Simulation summary

When interstitial C solute at the asymmetric 52.2° Σ75 (3 -4 0)/(2 -11 10) boundary in fcc Cu (position 1 in the MLIP stability order of 70 sites (most stable = 1), coverage of 1.04 solute atoms per nm²) is calculated with RPBE (remark: not checked against measurements), the energy of segregation from the most favorable bulk Cu site (negative for exothermic segregation) is -0.74 eV.